amorphous SiO2 with a surface OH density of 4.1 nm⁻², C atom (in a molecule with no bond to the surface; bonded to H, 2 C and Ru; one of 5 alike) of intact adsorbed RuCpEt(CO)2, coverage = 0.69/nm2 / PBEsol ΔSCF on r2SCAN+rVV10 geometries (remark: not checked against measurements; one small patch, and a learned potential made the glass; the surface is metastable, as it has a lower form) / core-level C 1s binding-energy shift (relative to C bonded to H, 2 C and Ru in gaseous RuCpEt(CO)2): -0.57 eV
SrTiO3 (perovskite, 8 f.u. cell, 4 Pb in place of Sr), one special quasirandom structure, stress-free, space group P42mc / r2SCAN+rVV10 (remark: not checked against measurements) / share of O in the valence band edge: 0.65 / share of Pb in the valence band edge: 0.32 / share of Ti in the conduction band edge: 0.96
hexagonal La2O3, Ge-Y pair (Ge_La–Y_La), in the q = -3 charge state / r2SCAN (remark: such values missed their lab check) / initial-state O 1s binding-energy shift from the perfect crystal (one atom 1.2 Å from the defect's centre): -0.75 eV / initial-state O 1s binding-energy shift from the perfect crystal (one atom 2.3 Å from the defect's centre): -0.61 eV / initial-state O 1s binding-energy shift from the perfect crystal (one atom 3.1 Å from the defect's centre): -0.39 eV / initial-state O 1s binding-energy shift from the perfect crystal (one atom 3.2 Å from the defect's centre): 0.42 eV / initial-state O 1s binding-energy shift from the perfect crystal (one atom 3.4 Å from the defect's centre, the lower in value of 2 sorts there): -0.43 eV / initial-state O 1s binding-energy shift from the perfect crystal (one atom 3.4 Å from the defect's centre, the higher in value of 2 sorts there): -0.36 eV
hafnon (HfSiO4), Al-Ti pair (Al_Si–Ti_Hf), charge +1, spin 1, about C1 symmetry, nucleus: O with 1 Al at 1.80 Å and 2 Hf at 2.20 to 2.36 Å, with the most spin / PBEsol on HSE06 geometries / isotropic ¹⁷O hyperfine coupling a: -9.10 MHz / axial ¹⁷O hyperfine coupling b (A∥ = a + 2b): -36.2 MHz / quadrupole coupling eQVzz/h of ¹⁷O: -7.02 MHz / net spin on the atom (in its Voronoi cell): 0.496 electrons
single W adatom on the Mo_0.75Cu_0.25 top layer of Mo(110) / transition-state theory on PBEsol with r2SCAN+rVV10's prefactor (remark: not checked against measurements; the added element's arrangement is assumed; the prefactor is assumed, and may be tenfold off) / rate per path of exchange with a surface atom (25 °C): 2e-05 s⁻¹ / rate per path of exchange with a surface atom (100 °C): 0.054 s⁻¹ / rate per path of exchange with a surface atom (250 °C): 430 s⁻¹ / rate per path of exchange with a surface atom (400 °C): 63000 s⁻¹
tetragonal Si2 W1 [I4/mmm, #139], free-standing (110) nanofilm (thickness 1.14 nm), slab of 5 atomic layers, ordered N adlayer (5.6 atoms/nm²) on the top surface / RPBE on rescaled r2SCAN geometries / density of states at the Fermi level (per atom of the conductor): 0.553 states/(eV atom)
amorphous Ga-Zn oxide (Ga:Zn = 2:1), O atom (bonded to 2 Ga and 1 Zn; 2.47 Å from the defect) at an O vacancy holding one H (charge -1; as H on metal; the missing O was bonded to 3 Ga; nearest metals Ga at 1.7 Å, Ga at 1.8 Å, Ga at 2.2 Å, Zn at 2.9 Å and Ga at 3.1 Å) / LAK on r2SCAN geometries (remark: such values missed their lab check; a learned potential made the glass; metals trap two of the electrons) / quadrupole coupling C_Q of ¹⁷O: 4.49 MHz
surface decomposition of Ir(CH2CH)* to Ir* + CH2CH* over Ir(100) / r2SCAN+rVV10//rev-vdW-DF2 (remark: this method puts whole depositions too far uphill) / reaction energy (each species adsorbed separately): -0.22 eV
diamond-cubic Ge [Fd-3m], P on Ge's site next to Sb on Ge's site, at the measured lattice, charge 0, atom: Ge with 1 P at 2.34 Å and 3 Ge at 2.45 to 2.46 Å, 2.3 Å from the defect / r2SCAN ΔSCF (remark: such values missed their lab check; one k-point can split like atoms by about 0.3 eV) / core-level Ge 2p binding-energy shift (relative to the perfect crystal): 0.11 eV / initial-state part of the Ge 2p shift (relative to the perfect crystal): 0.12 eV / final-state (screening) part of the Ge 2p shift (relative to the perfect crystal): -0.01 eV
tetragonal N5 Ta4 [I4/m, #87], Ir incorporated on the Ta sublattice (Ir_Ta), element-rich limits at μ_i = μ_i(pure element) or where a vacancy formation energy reaches zero, other compounds neglected / optB86b-vdW on r2SCAN geometries (remark: not checked against measurements) / solution energy (Ta-rich, Ir from bulk Ir): 5.69 eV / solution energy (N-rich, Ir from bulk Ir): 3.13 eV
cubic Sc2O3 [Ia-3], Mg on Sc's site next to N on O's site, charge +3, C1 symmetry, local vibrational mode: the highest of 2, mainly a stretch of O-N / r2SCAN (remark: its lab check passed, but had no case like this) / harmonic wavenumber: 1133 cm-1 / harmonic wavenumber (¹⁵N in place of ¹⁴N at the defect's N): 1110 cm-1 / harmonic wavenumber (¹⁸O in place of ¹⁶O at an O 1.34 Å from the defect's N): 1113 cm-1
gaseous MoCp(CO)3, name: tricarbonyl(cyclopentadienyl)molybdenum / r2SCAN-D4//ωB97X-D3(BJ) / adiabatic electron affinity: 2.60 eV
amorphous ternary oxide containing indium and gallium in a mole ratio of 1 to 5, O atom (bonded to 2 In and 2 Ga; 2.40 Å from the defect) at an O vacancy holding one H (charge +1; as H on metal; the missing O was bonded to 4 Ga; nearest metals Ga at 1.9 Å, Ga at 2.2 Å, Ga at 2.3 Å, Ga at 2.5 Å and Ga at 3.3 Å) / r2SCAN (remark: such values missed their lab check; a learned potential made the glass) / quadrupole coupling C_Q of ¹⁷O: -3.85 MHz / field-gradient asymmetry η: 0.82
O vacancy with added 2 H near the interface of SiO2 on Si(001) (model 3), z = 1.8 Å into amorphous SiO2, with z = 0 at interface 1 / HSE06 (remark: one site in one model; the passivant doesn't stay bonded at the defect) / net spin moment (charge state +2): 0.00 μB
a-La2Si2O7, reaction Si-O + H2 → Si-H + H-O of one molecule with one Si-O bond, for cleavage of an individual 1.63 Å Si–O bond chosen for a low-lying transition state, target Si bearing 4 O, departing O shared by 1 Si and 2 La at 99° and 124° to that bond / PBE0-D3(BJ) on r2SCAN+rVV10 geometries (remark: barely checked against measurements; a learned potential made the glass; other bonds change too; probably about 0.2 eV too low, to judge by coupled cluster on molecules; the search is unsure in glasses with a metal; the highest of 2 saddles; includes the molecule's move from another atom, where it may react more easily; a higher saddle may lie on the way) / activation barrier (from the molecule's lowest state beside the bond): 0.69 eV
beta-Ga2O3 [C2/m, #12], Li-Sn pair (Li_Ga–Sn_Ga), lowest formation energy configuration for each q / DD-r2SCAN (remark: the supercell may bias an open shell's anisotropy; not checked against measurements) / slope of the formation energy with tensile biaxial strain in the (001) plane (charge +1, Fermi level at the valence band top): -174 meV/% / slope of the formation energy with tensile strain under uniaxial stress along [100] (charge +1, Fermi level at the valence band top): -83 meV/%
HfO2 (polar orthorhombic, No. 29) doped with Sc and P on 6.25% and 6.25% of the cation sites respectively, zero pressure, single Hf28Sc2P2O64 SQS realization, uniform (no nucleation or domain walls) switching through the tetragonal phase / r2SCAN (remark: not checked against measurements; the tetragonal structure is distorted) / switching barrier: 26.9 meV per formula unit / energy of the reversed state relative to the start, with the dopants left in place: 25.4 meV per formula unit / spontaneous polarization (half the charge switched along c): 37.9 μC/cm²
wurtzite AlN co-doped with Zn (16.7% of cation sites) and Zr (16.7% of cation sites), (0001) film, in-plane biaxial strain -3%, a single quasi-random Al32Zn8Zr8N48 configuration, best (lowest) unconstrained path found for reversing P in 48 f.u. / r2SCAN+rVV10 / volume per cation site (at the transition state): 22.40 Å³ / c/a ratio (at the transition state): 1.697 / calculated band gap (at the transition state): 2.50 eV
reactant-side complex (gas-phase ligand exchange, NbH3Cl2 + AlH3 → NbH4Cl + AlH2Cl), singlet state / PBE0-D3(BJ)//ωB97X-D3(BJ) (remark: not checked against measurements) / enthalpy at 298 K relative to the separated reactants: -145.6 kJ/mol
gaseous CoI(CO)2, name: dicarbonyliodocobalt / G0W0@ωB97X-D3(BJ)//ωB97X-D3(BJ) (remark: not checked against measurements) / binding energy of occupied level 13 (counted from the highest, with levels of like energy grouped): 15.8 eV / binding energy of occupied level 14 (counted from the highest, with levels of like energy grouped): 16.2 eV / binding energy of occupied level 15 (counted from the highest, with levels of like energy grouped): 17.2 eV / binding energy of occupied level 16 (counted from the highest, with levels of like energy grouped): 17.3 eV / binding energy of occupied level 17 (counted from the highest, with levels of like energy grouped): 20.0 eV / binding energy of occupied level 18 (counted from the highest, with levels of like energy grouped): 20.2 eV
Al(CH3)3 adsorbed on (110)-oriented, Al/Rh-terminated RhAl after prior adsorption of 3.0 PF3 per nm², 1.01 nm² surface supercell / optB88-vdW//rev-vdW-DF2 (remark: a rough estimate, and no saddle) / energy to press the molecule through the layer, relative to the gas: -0.02 eV
sapphire (Al2O3), Pb incorporated on the Al sublattice (Pb_Al), charge 0, spin 1/2, about C3 symmetry, nucleus: Pb with 6 O at 2.10 to 2.33 Å, part of the defect and with the most spin / HSE06 / net spin on the atom (in its Voronoi cell): 0.340 electrons / net s spin on the atom (in its PAW sphere): 0.340 electrons / net p spin on the atom (in its PAW sphere): -0.017 electrons / net d spin on the atom (in its PAW sphere): 0.004 electrons
wurtzite GaN [P63mc], Li on Ga's site next to Zn on Ga's site, net spin 2 μB at charge -1 and 1 μB at charge -2 / HISS (remark: the pair isn't bound at some charges; this method missed its lab check) / transition level above valence band (-1/-2): 1.44 eV / transition level below conduction band (-1/-2): 2.62 eV
CuAu-I ordered In0.5Ga0.5As, S-vacancy pair (S_As–Va_Ga), (001) layers occupied alternately by In and Ga (in practice a mostly random solid solution), charge q = -2 / r2SCAN / Bader charge of As (mean over 2 atoms 2.9 Å from the defect's centre): -0.53 e / Bader charge of As (one atom 3.1 Å from the defect's centre): -0.53 e / Bader charge of Ga (one atom 3.1 Å from the defect's centre): 0.79 e / Bader charge of In (mean over 2 atoms 3.2 Å from the defect's centre): 0.81 e / Bader charge of As (mean over 2 atoms 4.1 Å from the defect's centre): -0.70 e / Bader charge of In (mean over 2 atoms 4.2 Å from the defect's centre): 0.67 e
h-BN [P63/mmc], C on B's site next to Mg on B's site, at the measured lattice, charge -1, spin 1/2, about C1 symmetry, nucleus: C with 3 N at 1.33 to 1.43 Å, part of the defect and with the most spin / HSE06 (remark: this charge is never the stable one) / principal ¹³C hyperfine value (smallest in size): 30.2 MHz / principal ¹³C hyperfine value (middle in size): 30.6 MHz / principal ¹³C hyperfine value (largest in size): 198 MHz / core-polarization part of the isotropic ¹³C hyperfine coupling: -68.1 MHz
COOH on Ru(10-15) in the presence of preadsorbed EtCp (1.8 ligands/nm²), 1.69 nm² surface supercell / rev-vdW-DF2 (remark: this method missed its lab check on clean surfaces) / formation energy (against H2O(g), CH4(g) and H2(g)): 0.67 eV
In-substituted polar orthorhombic HfO2 with In on 6.25% of cation sites and 1.56% of the O sites vacant to compensate it, (111) film, in-plane biaxial strain -2%, a single quasi-random Hf30In2O63 configuration / r2SCAN+rVV10 (remark: not checked against measurements) / calculated band gap (counting any defect levels): 3.95 eV
amorphous ternary oxide containing indium and zinc in a mole ratio of 1 to 2, Zn atom (with a share of the trapped electrons; neighbours O at 1.90 and 2.05 Å; nearest metal Zn at 2.39 Å; 1.72 Å from the defect) at an O vacancy (charge 0; the missing O was bonded to 1 In and 3 Zn; nearest metals Zn at 1.7 Å, Zn at 1.8 Å, In at 2.2 Å, Zn at 2.7 Å and In at 3.0 Å) / LAK ΔSCF on r2SCAN geometries (remark: not checked against measurements; a learned potential made the glass; it may ionize in a larger cell; includes a lasting rearrangement of the glass) / core-level Zn 2p binding-energy shift (relative to its element's mean in the defect-free film): 0.14 eV
monoclinic ZrO2 [P21/c], Pb on Zr's site, charge -1, spin 1/2, about C1 symmetry, nucleus: O with 2 Zr at 1.99 to 2.10 Å and 1 Pb at 2.17 Å, 2.17 Å from the atom with the most spin / r2SCAN on HSE06 geometries (remark: this charge is never the stable one; in a test radical the isotropic part was over 25% off the all-electron value) / isotropic ¹⁷O hyperfine coupling a: -60.2 MHz / axial ¹⁷O hyperfine coupling b (A∥ = a + 2b): -16.3 MHz
reaction Sc(Me-amd)Cp2* → Sc(cyclo[CCHCHCHCH])(Me-amd)(Cp)* + H* on Sc/Si-terminated ScSi(010) (axes c < a < b), Me-amd: N,N'-dimethylacetamidinate / RPBE//rev-vdW-DF2 (remark: this method puts whole depositions too far uphill; an adsorbate's ring lies on the surface, and has nearly left its metal) / reaction energy (each species adsorbed separately): -0.32 eV
a single Cu adatom on Co(0001) with a quarter monolayer of C / transition-state theory on RPBE (remark: not checked against measurements; the added element's arrangement is assumed; the prefactor is assumed, and may be tenfold off) / rate per path of hopping in the easiest direction (25 °C): 89000 s⁻¹ / rate per path of hopping in the easiest direction (100 °C): 4.2e+06 s⁻¹ / rate per path of hopping in the easiest direction (250 °C): 3.7e+08 s⁻¹ / rate per path of hopping in the easiest direction (400 °C): 4.7e+09 s⁻¹
Mn grain boundary diffusion along the Σ9 (114)[1-10] symmetric tilt boundary in fcc Cu / PBEsol (remark: the same calculation in r2SCAN missed its lab check; may depend on the cell's width) / activation energy in the easiest direction minus the bulk's: -0.25 eV / activation energy in the easiest direction minus the bulk's, plus the segregation energy: -0.44 eV